Na incorporated on the Bi sublattice in rhombohedral Bi2Se3 (space group R-3m, no. 166) was studied in DD-RSH-CAM, where its shortest Na–Se separation, defect charge -2 equals 2.92 angstrom and its off-centre displacement of the Na atom at charge -2 equals 0.02 angstrom.